Computed values

* the asymmetric 43.2° grain boundary (5 -8 4)/(-10 -2 1) (Σ35) in fcc Al: r2SCAN area-normalized excess volume 0.46 Å